Compound & Case & Theory & Remark & Ground-state intrinsic atomic orbital (IAO) charge on the hafnium atom [e] \\
\hline
HfO2/nitrided SiO2 on Si(001) & Hf atom (bonded to 4 O at 1.95 to 2.16 Å and 1 N at 2.04 Å; 0.4 Å into the amorphous HfO2 from the SiO2/HfO2 interface nearest the channel's lower face) in a stack & DFT-HSE06 & one small model of the interface & 1.56 \\